DFT results

[DFT-r2SCAN] Pb3ZrSn2O9 (space group Cmmm): average electron effective mass = 0.33 m_0